Simulation summary

* free-standing monolayer WSSe (Janus 2H): DFT-HSE06 calculated E_gap 2.24 eV
* Al,Si-codoped t-ZrO2 (P42/nmc) with 6.25% Al and 3.12% Si on the cation sublattice and 1.56% of O sites vacant for charge compensation, stress-free, one quasi-random Zr29Al2SiO63 cell: r2SCAN+rVV10 (remark: the tetragonal cell is distorted, and is tetragonal only on average) V per cation 33.24 Å^3